Calculations on Tl2ErYS4 in #10 with r²SCAN+rVV10 yield an electron effective mass mn* (density of states) of 1.2 m₀, a CB effective density of states at 300 K of 3.4e+19 per cm³, an energy difference between the first and second conduction bands of 0.05 eV, an effective mass of holes of 0.36 m₀, a mh* (DOS) of 0.41 m₀ and an effective density of states in the valence band at 300 K of 6.6e+18 per cm³. Calculations on C6H14N4O6 in P21/c with r²SCAN+rVV10 yield an electron effective mass mn* (density of states) of 14 m₀, a CB effective density of states at 300 K of 1.4e+21 per cm³, an energy difference between the first and second conduction bands of 0.00 eV, an effective mass of holes of 8.3 m₀, a mh* (DOS) of 8.6 m₀ and an effective density of states in the valence band at 300 K of 6.3e+20 per cm³. With r2SCAN, we obtain for Ba3Er4O9 in #155 an electron effective mass mn* (density of states) of 0.88 m₀, a CB effective density of states at 300 K of 2.1e+19 per cm³, an energy difference between the first and second conduction bands of 0.95 eV, an effective mass of holes of 3.3 m₀, a mh* (DOS) of 3.3 m₀ and an effective density of states in the valence band at 300 K of 1.5e+20 per cm³. Calculations on (N2H6)(C2O2N8) in #2 with r²SCAN+rVV10 yield an electron effective mass mn* (density of states) of 8.0 m₀, a CB effective density of states at 300 K of 5.6e+20 per cm³, an energy difference between the first and second conduction bands of 0.58 eV, an effective mass of holes of 4.4 m₀, a mh* (DOS) of 7.0 m₀ and an effective density of states in the valence band at 300 K of 4.6e+20 per cm³. With r²SCAN+rVV10, we obtain for Rb6AlSb3 in #11 an electron effective mass mn* (density of states) of 0.25 m₀, a CB effective density of states at 300 K of 3.1e+18 per cm³, an energy difference between the first and second conduction bands of 0.66 eV, an effective mass of holes of 1.7 m₀, a mh* (DOS) of 1.7 m₀ and an effective density of states in the valence band at 300 K of 5.7e+19 per cm³. With r²SCAN+rVV10, we obtain for C20H28Cu3N4O16 in P-1 an electron effective mass mn* (density of states) of 17 m₀, a CB effective density of states at 300 K of 1.8e+21 per cm³, an E(next same-spin CB) − E(lowest CB) of 0.00 eV, an E_CBM(opposite spin) − E_CBM of 0.01 eV, an effective mass of holes of 4.1 m₀ and a mh* (DOS) of 5.3 m₀. With r²SCAN+rVV10, we obtain for C16H12N2O2 in #2 an electron effective mass mn* (density of states) of 2.8 m₀, a CB effective density of states at 300 K of 1.2e+20 per cm³, an energy difference between the first and second conduction bands of 0.35 eV, an effective mass of holes of 4.2 m₀, a mh* (DOS) of 7.2 m₀ and an effective density of states in the valence band at 300 K of 4.8e+20 per cm³. With r²SCAN+rVV10, we obtain for Cs2K2OBr2 in #139 an electron effective mass mn* (density of states) of 0.40 m₀, a CB effective density of states at 300 K of 6.3e+18 per cm³, an energy difference between the first and second conduction bands of 0.60 eV, an effective mass of holes of 2.2 m₀, a mh* (DOS) of 6.4 m₀ and an effective density of states in the valence band at 300 K of 4.1e+20 per cm³. Calculations on Ga2CrNpO8 in #65 with r2SCAN yield an electron effective mass mn* (density of states) of 13 m₀, a CB effective density of states at 300 K of 1.1e+21 per cm³, an E(next same-spin CB) − E(lowest CB) of 0.76 eV, an effective mass of holes of 7.8 m₀, a mh* (DOS) of 9.3 m₀ and an effective density of states in the valence band at 300 K of 7.1e+20 per cm³. With r²SCAN+rVV10, we obtain for Gd2GeAt2 in #164 an electron effective mass mn* (density of states) of 1.3 m₀, a CB effective density of states at 300 K of 3.7e+19 per cm³, an E(next same-spin CB) − E(lowest CB) of 1.31 eV, an effective mass of holes of 0.92 m₀, a mh* (DOS) of 1.8 m₀ and an effective density of states in the valence band at 300 K of 5.9e+19 per cm³. Calculations on C8H16CuIN2 in #20 with r²SCAN+rVV10 yield an electron effective mass mn* (density of states) of 1.7 m₀, a CB effective density of states at 300 K of 5.8e+19 per cm³, an energy difference between the first and second conduction bands of 0.38 eV, an effective mass of holes of 3.3 m₀, a mh* (DOS) of 4.7 m₀ and an effective density of states in the valence band at 300 K of 2.6e+20 per cm³. With r2SCAN, we obtain for NaAgCaF4 in #74 an electron effective mass mn* (density of states) of 0.69 m₀, a CB effective density of states at 300 K of 1.4e+19 per cm³, an energy difference between the first and second conduction bands of 3.24 eV, an effective mass of holes of 12 m₀, a mh* (DOS) of 9.4 m₀ and an effective density of states in the valence band at 300 K of 7.2e+20 per cm³. With r2SCAN, we obtain for ZnThN2 in #166 an electron effective mass mn* (density of states) of 3.0 m₀, a CB effective density of states at 300 K of 1.3e+20 per cm³, an energy difference between the first and second conduction bands of 1.44 eV, an effective mass of holes of 0.89 m₀, a mh* (DOS) of 2.1 m₀ and an effective density of states in the valence band at 300 K of 7.7e+19 per cm³. With r²SCAN+U, we obtain for CrV2O6 in #5 an electron effective mass mn* (density of states) of 3.0 m₀, a CB effective density of states at 300 K of 1.3e+20 per cm³, an E(next same-spin CB) − E(lowest CB) of 0.05 eV, an E_CBM(opposite spin) − E_CBM of 0.40 eV, an effective mass of holes of 8.8 m₀ and a mh* (DOS) of 6.1 m₀. Calculations on NaLi2AgS2 in #72 with r2SCAN yield an electron effective mass mn* (density of states) of 0.78 m₀, a CB effective density of states at 300 K of 1.7e+19 per cm³, an energy difference between the first and second conduction bands of 0.11 eV, an effective mass of holes of 0.75 m₀, a mh* (DOS) of 0.79 m₀ and an effective density of states in the valence band at 300 K of 1.7e+19 per cm³. Calculations on K2NiS2 in #71 with r2SCAN yield an electron effective mass mn* (density of states) of 4.1 m₀, a CB effective density of states at 300 K of 2.1e+20 per cm³, an energy difference between the first and second conduction bands of 2.47 eV, an effective mass of holes of 2.7 m₀, a mh* (DOS) of 7.9 m₀ and an effective density of states in the valence band at 300 K of 5.6e+20 per cm³. With r2SCAN, we obtain for LiNpClF4 in #12 an electron effective mass mn* (density of states) of 9.6 m₀, a CB effective density of states at 300 K of 7.5e+20 per cm³, an E(next same-spin CB) − E(lowest CB) of 0.17 eV, an E_CBM(opposite spin) − E_CBM of 0.75 eV, an effective mass of holes of 23 m₀ and a mh* (DOS) of 12 m₀. Calculations on YFeSbO6 in #149 with r²SCAN+U yield an electron effective mass mn* (density of states) of 3.2 m₀, a CB effective density of states at 300 K of 1.5e+20 per cm³, an E(next same-spin CB) − E(lowest CB) of 4.04 eV, an E_CBM(opposite spin) − E_CBM of 1.30 eV, an effective mass of holes of 3.0 m₀ and a mh* (DOS) of 2.1 m₀. With r²SCAN+rVV10, we obtain for CdSe in #223 an electron effective mass mn* (density of states) of 0.13 m₀, a CB effective density of states at 300 K of 1.1e+18 per cm³, an energy difference between the first and second conduction bands of 1.91 eV, an effective mass of holes of 0.62 m₀, a mh* (DOS) of 2.4 m₀ and an effective density of states in the valence band at 300 K of 9.6e+19 per cm³. In the lab, CdSe (P63mc) shows a hole mass of 0.6 m_e. With r²SCAN+rVV10, we obtain for RbLiBeBr4 in P21/m an electron effective mass mn* (density of states) of 0.35 m₀, a CB effective density of states at 300 K of 5.1e+18 per cm³, an energy difference between the first and second conduction bands of 0.97 eV, an effective mass of holes of 1.4 m₀, a mh* (DOS) of 4.0 m₀ and an effective density of states in the valence band at 300 K of 2e+20 per cm³. With r²SCAN+rVV10, we obtain for C14H12Br2N8O4Pd in #2 an electron effective mass mn* (density of states) of 5.8 m₀, a CB effective density of states at 300 K of 3.5e+20 per cm³, an energy difference between the first and second conduction bands of 0.26 eV, a mh* (DOS) of 18 m₀, an effective density of states in the valence band at 300 K of 1.9e+21 per cm³ and an energy separation ΔE to the next valence band of 0.20 eV. With r²SCAN+rVV10, we obtain for FrUSe3 in #221 an electron effective mass mn* (density of states) of 7.8 m₀, a CB effective density of states at 300 K of 5.5e+20 per cm³, an E(next same-spin CB) − E(lowest CB) of 0.00 eV, an effective mass of holes of 0.50 m₀, a mh* (DOS) of 2.6 m₀ and an effective density of states in the valence band at 300 K of 1.1e+20 per cm³. With r²SCAN+rVV10, we obtain for Cd3Ga2Te6 in C2 an electron effective mass mn* (density of states) of 0.15 m₀, a CB effective density of states at 300 K of 1.4e+18 per cm³, an energy difference between the first and second conduction bands of 1.04 eV, an effective mass of holes of 0.63 m₀, a mh* (DOS) of 1.3 m₀ and an effective density of states in the valence band at 300 K of 3.7e+19 per cm³. Calculations on Rb2MnHCl6 in #139 with r²SCAN+U+rVV10 yield an electron effective mass mn* (density of states) of 3.1 m₀, a CB effective density of states at 300 K of 1.4e+20 per cm³, an E(next same-spin CB) − E(lowest CB) of 2.03 eV, an effective mass of holes of 0.97 m₀, a mh* (DOS) of 2.6 m₀ and an effective density of states in the valence band at 300 K of 1.1e+20 per cm³. With r²SCAN+U, we obtain for BaMnIrO6 in #149 an electron effective mass mn* (density of states) of 5.2 m₀, a CB effective density of states at 300 K of 3e+20 per cm³, an E(next same-spin CB) − E(lowest CB) of 0.46 eV, an effective mass of holes of 3.0 m₀, a mh* (DOS) of 4.7 m₀ and an effective density of states in the valence band at 300 K of 2.6e+20 per cm³. Calculations on HP2-SiS2 in P21/c with r2SCAN yield an electron effective mass mn* (density of states) of 1.8 m₀, a CB effective density of states at 300 K of 6e+19 per cm³, an energy difference between the first and second conduction bands of 0.00 eV, an effective mass of holes of 4.0 m₀, a mh* (DOS) of 6.7 m₀ and an effective density of states in the valence band at 300 K of 4.3e+20 per cm³. With r²SCAN+rVV10, we obtain for LiTlPm2S4 in #63 an electron effective mass mn* (density of states) of 0.99 m₀, a CB effective density of states at 300 K of 2.5e+19 per cm³, an energy difference between the first and second conduction bands of 0.00 eV, an effective mass of holes of 0.97 m₀, a mh* (DOS) of 1.1 m₀ and an effective density of states in the valence band at 300 K of 3.1e+19 per cm³. Calculations on WMo2Te4Se2 in P3m1 with r²SCAN+rVV10 yield an electron effective mass mn* (density of states) of 1.1 m₀, a CB effective density of states at 300 K of 3e+19 per cm³, an energy difference between the first and second conduction bands of 0.68 eV, an effective mass of holes of 1.3 m₀, a mh* (DOS) of 2.1 m₀ and an effective density of states in the valence band at 300 K of 7.5e+19 per cm³. With r2SCAN, we obtain for Ga(IO3)3 in P63 an electron effective mass mn* (density of states) of 0.93 m₀, a CB effective density of states at 300 K of 2.2e+19 per cm³, an energy difference between the first and second conduction bands of 0.11 eV, an effective mass of holes of 12 m₀, a mh* (DOS) of 16 m₀ and an effective density of states in the valence band at 300 K of 1.6e+21 per cm³. Calculations on C4H10N4O2 in #2 with r²SCAN+rVV10 yield an electron effective mass mn* (density of states) of 1.6 m₀, a CB effective density of states at 300 K of 5.3e+19 per cm³, an energy difference between the first and second conduction bands of 0.28 eV, an effective mass of holes of 7.0 m₀, a mh* (DOS) of 8.7 m₀ and an effective density of states in the valence band at 300 K of 6.4e+20 per cm³. Calculations on NaLiCuF4 in #74 with r2SCAN yield an electron effective mass mn* (density of states) of 9.7 m₀, a CB effective density of states at 300 K of 7.6e+20 per cm³, an E(next same-spin CB) − E(lowest CB) of 0.11 eV, an effective mass of holes of 5.1 m₀, a mh* (DOS) of 13 m₀ and an effective density of states in the valence band at 300 K of 1.2e+21 per cm³. With r²SCAN+rVV10, we obtain for SrGeSe2 in #15 an electron effective mass mn* (density of states) of 0.91 m₀, a CB effective density of states at 300 K of 2.2e+19 per cm³, an energy difference between the first and second conduction bands of 0.00 eV, an effective mass of holes of 0.91 m₀, a mh* (DOS) of 1.3 m₀ and an effective density of states in the valence band at 300 K of 3.7e+19 per cm³.